Computed values

Task: estimate the r2SCAN result for In4 Sn4 Sr1 [P42/nmc, No. 137].
Answer: interband ε2 (0.5 eV) 85, interband ε2 (0.75 eV) 106, interband ε2 (1 eV) 95, interband ε2 (1.25 eV) 79, interband ε2 (1.5 eV) 64 and interband ε2 (2 eV) 33

Q: What does r2SCAN give for Ca4LaAg5 [P4/mmm]?
A: The interband ε2 (0.5 eV) is 77, the interband ε2 (0.75 eV) is 31, the interband ε2 (1 eV) is 14, the interband ε2 (1.25 eV) is 9.4, the interband ε2 (1.5 eV) is 8.5 and the interband ε2 (2 eV) is 9.0.

Task: estimate the r2SCAN result for Co1 Ga1 Ir2 [Fm-3m, No. 225].
Answer: interband ε2 (0.5 eV) 11, interband ε2 (0.75 eV) 10, interband ε2 (1 eV) 18, interband ε2 (1.25 eV) 19, interband ε2 (1.5 eV) 18 and interband ε2 (2 eV) 26

Q: What does r2SCAN give for FeCo4 [I4/m]?
A: The interband ε2 (3 eV) is 19 and the interband ε2 (5 eV) is 4.4.

Q: What does r2SCAN give for Ca1 Ge6 Rh3 [Cmcm, No. 63]?
A: The interband ε2 (3 eV) is 16 and the interband ε2 (5 eV) is 11.

Task: estimate the r2SCAN result for Au1 Ca2 Ge2 [C2/m, No. 12].
Answer: interband ε2 (0.5 eV) 13, interband ε2 (0.75 eV) 9.0, interband ε2 (1 eV) 8.7, interband ε2 (1.25 eV) 11, interband ε2 (1.5 eV) 15 and interband ε2 (2 eV) 15

Q: What does r2SCAN give for MgZn11Al [C2/m]?
A: The interband ε2 (3 eV) is 11 and the interband ε2 (5 eV) is 2.0.

Q: What does r2SCAN give for La3Co2Ga3 [C2/m]?
A: The interband ε2 (3 eV) is 15 and the interband ε2 (5 eV) is 7.3.

Q: What does r2SCAN give for Ca2PdGa10 [I4/mmm]?
A: The interband ε2 (3 eV) is 20 and the interband ε2 (5 eV) is 5.5.

Q: What does r2SCAN give for Ba3 O9 Sc1 Ti2 [P-3m1, No. 164]?
A: The interband ε2 (0.5 eV) is 4.5, the interband ε2 (0.75 eV) is 1.2, the interband ε2 (1 eV) is 0.49, the interband ε2 (1.25 eV) is 0.10, the interband ε2 (1.5 eV) is 0.04 and the interband ε2 (2 eV) is 0.07.

Task: estimate the r2SCAN result for ZrTi3Pd12 [P4/mmm].
Answer: interband ε2 (0.5 eV) 14, interband ε2 (0.75 eV) 15, interband ε2 (1 eV) 22, interband ε2 (1.25 eV) 29, interband ε2 (1.5 eV) 46 and interband ε2 (2 eV) 52

Task: estimate the r2SCAN result for B1 Co1 W1 [P21/m, No. 11].
Answer: interband ε2 (3 eV) 21 and interband ε2 (5 eV) 12

Task: estimate the r2SCAN+U result for Ag1 F6 Ni3 O2 [P-3m1, No. 164].
Answer: interband ε2 (3 eV) 0.52 and interband ε2 (5 eV) 1.4

Task: estimate the r2SCAN result for Al5 Pb1 Ra5 [P-6m2, No. 187].
Answer: interband ε2 (0.5 eV) 14, interband ε2 (0.75 eV) 20, interband ε2 (1 eV) 18, interband ε2 (1.25 eV) 22, interband ε2 (1.5 eV) 28 and interband ε2 (2 eV) 23

Task: estimate the r2SCAN result for Cu1 Mg2 Zn1 [Cmcm, No. 63].
Answer: interband ε2 (0.5 eV) 73, interband ε2 (0.75 eV) 73, interband ε2 (1 eV) 88, interband ε2 (1.25 eV) 66, interband ε2 (1.5 eV) 48 and interband ε2 (2 eV) 17

Q: What does r2SCAN give for Ga4 Ru3 Sc1 [Pmma, No. 51]?
A: The interband ε2 (0.5 eV) is 28, the interband ε2 (0.75 eV) is 31, the interband ε2 (1 eV) is 27, the interband ε2 (1.25 eV) is 21, the interband ε2 (1.5 eV) is 21 and the interband ε2 (2 eV) is 22.

Q: What does r2SCAN give for Ga3 Ge4 La2 [Cmce, No. 64]?
A: The interband ε2 (3 eV) is 20 and the interband ε2 (5 eV) is 7.5.

Q: What does r2SCAN give for Ag2 Au4 Zn9 [P-3m1, No. 164]?
A: The interband ε2 (3 eV) is 11 and the interband ε2 (5 eV) is 3.0.

Task: estimate the r2SCAN result for B1 Pd1 Rh2 Sc1 [P4/mmm, No. 123].
Answer: interband ε2 (0.5 eV) 11, interband ε2 (0.75 eV) 17, interband ε2 (1 eV) 22, interband ε2 (1.25 eV) 29, interband ε2 (1.5 eV) 34 and interband ε2 (2 eV) 39

Q: What does r2SCAN+rVV10 give for Ge3 S1 Se3 Y8 [R-3m, No. 166]?
A: The interband ε2 (3 eV) is 7.5 and the interband ε2 (5 eV) is 7.1.

Q: What does r2SCAN give for Ca2 Ga3 Pt4 Sn1 [P-4m2, No. 115]?
A: The interband ε2 (3 eV) is 7.1 and the interband ε2 (5 eV) is 6.7.

Q: What does r2SCAN give for Sc2 Sn1 Zn16 [R3m, No. 160]?
A: The interband ε2 (3 eV) is 25 and the interband ε2 (5 eV) is 4.7.

Task: estimate the r2SCAN result for In4 Mg3 Sc1 [I4/mmm, No. 139].
Answer: interband ε2 (0.5 eV) 80, interband ε2 (0.75 eV) 47, interband ε2 (1 eV) 57, interband ε2 (1.25 eV) 42, interband ε2 (1.5 eV) 42 and interband ε2 (2 eV) 31

Task: estimate the r2SCAN result for Sc2Ir2Zn [Immm].
Answer: interband ε2 (3 eV) 17 and interband ε2 (5 eV) 9.0